{"compound": "gaseous trimethoxy(propyl)silane (Si(nPr)(OMe)3)", "system": "Si atom (bonded to 3 O and C), isolated molecule", "method": "r2SCAN ΔSCF on r2SCAN+rVV10 geometries", "Si 2p3/2 BE (vs. E_vac, one-point calibration to experiment) [eV]": 107.13, "silicon 2p3/2 core-electron binding energy shift (ΔCEBE) from Si bonded to 4 H in gaseous SiH₄ [eV]": 0.03, "Si 2p3/2 binding-energy shift excluding final-state relaxation, relative to Si coordinated to 4 H in gaseous SiH₄ [eV]": 0.33, "final-state contribution to the Si 2p3/2 core-level shift relative to Si bonded to 4 H in gas-phase SiH₄ [eV]": -0.30}
{"compound": "isolated system of one neutral calcium atom and one neutral lanthanum atom", "system": "lowest electronic state found, relative to the separate atoms", "method": "scalar-relativistic MP2", "remark": "not checked against measurements", "E_int at R = 1.5 Å [eV]": 29.34, "E_int at R = 1.6 Å [eV]": 20.90, "E_int at R = 1.8 Å [eV]": 10.65, "E_int at R = 2 Å [eV]": 5.425, "E_int at R = 2.6 Å [eV]": 1.171}
{"compound": "solid Ga2(NEt2)2(tBu)2H2", "system": "molecular crystal, space group P21/c, 2 formula units per primitive cell", "method": "rev-vdW-DF2", "density [g/cm^3]": 1.301, "length of the unique-axis lattice vector [Å]": 11.393}
{"compound": "(11-20) 180° domain wall in wurtzite Al₀.₉₁₇Sc₀.₀₄₂Y₀.₀₄₂N", "system": "the armchair inversion boundary, one random arrangement of 240 sites", "method": "r2SCAN+rVV10", "remark": "not checked against measurements", "areal energy density of the domain wall [mJ/m²]": 254, "average activation energy per unit wall area for moving a flat domain wall by one step [mJ/m²]": 280}